Calculated properties

| formula | symmetry | method | r2SCAN gap without the coupling [eV] |
|---|---|---|---|
| monoclinic Na₂PdF₄ | P2₁/c, no. 14 | DFT (r2SCAN) | 1.75 |
| LuAl3(BO3)4 | R32 | DFT (r2SCAN) | 6.44 |
| Ba3ZnO4 | R-3c | DFT (r2SCAN) | 2.52 |
| SrZnGe2O6 | C2/c | DFT (r2SCAN) | 3.50 |